First-principles data

| Crystal | Case | Method | Remark | log10 of the net turnover frequency in s⁻¹ at 150 °C, neglecting competing reactions | log10 of the net turnover frequency in s⁻¹ at 250 °C, neglecting competing reactions | log10 of the net turnover frequency in s⁻¹ at 350 °C, neglecting competing reactions |
|---|---|---|---|---|---|---|
| bare W(110) | reaction [C4H9S]* + HfCp2Me2 → Me* + [C4H9S]Hf(C5H5)2Me (HfCp2Me2 = bis(cyclopentadienyl)dimethylhafnium) at a full inhibitor layer of butanethiol (bound by BuSH → C4H9S* + ½ H2; 6.1 per nm²), less one molecule per cell,, 1.48 nm² cell, gas at 10 Pa | transition-state theory on r2SCAN+rVV10 | not checked against measurements; from a constrained structure, not a true saddle; the final products' energy is unknown; the reference layer relaxed to a lower form; with estimated vibrations | -52.7 | -43.4 | -37.0 |
| OH-terminated amorphous HfO2 (6.7 OH nm⁻²) | reaction O-H* + Hf(MeCp)2Me(OMe) → O-Hf(MeCp)2Me* + MeOH (Hf(MeCp)2Me(OMe) = methoxo(methyl)bis(methylcyclopentadienyl)hafnium) at a full inhibitor layer of ethanol (bound by EtOH + OH* → C2H5O* + H2O; 5.9 per nm²), less one molecule per cell,, cell footprint 1.19 nm², gas pressure set to 10 Pa | transition-state theory on ωB97M-V//r2SCAN+rVV10 | not checked against measurements; a spectator ligand has slipped on or left its metal; one patch of a glass that a learned potential made; with estimated vibrations | -26.8 | -22.5 | -19.5 |